Simulation summary

According to r²SCAN, Mo(Ir) Σ3 (111)/[1-10] symmetric tilt grain boundary, bcc Mo host with Ir at the boundary (most stable interstitial site, one solute atom per 0.69 nm²) (remark: this method missed its lab check) has a segregation energy relative to a substitutional site in bulk Mo (negative = favorable segregation) of -0.28 eV.